First-principles data

lone Zr in HfO2, 3.25 nm on 1.4 nm of SiO2 with a dipole of +0.4 V; HSE06 trap levels in a multiphonon trap-assisted tunnelling and Tsu-Esaki device model; log₁₀ of the gate dielectric leakage in A/cm²: -5.19